TaGaO4 (space group C2/m) by r²SCAN+rVV10 -> magnetic moment 0.00 μB per atom
Ir2RhCoFe2 (space group P-3m1) by r²SCAN -> magnetic moment 1.99 μB per atom
Ir6CrV (space group Fm-3m) by PBEsol -> magnetic moment 0.17 μB per atom
AlLi3P2 (space group I-42d) by r²SCAN -> magnetic moment 0.00 μB per atom